DFT results

Task: estimate the r2SCAN result for Zr substituting for Ta (next to 4 Mo and 10 Ta) in Ta5Mo2 (R-3m) (5% Zr).
Answer: cell length a 4.637 angstrom, lattice parameter c 19.62 angstrom, average bond length at the dopant site (14 nearest neighbors) 3.039 angstrom and atomic volume change ΔΩ/Ω_0 0.885 %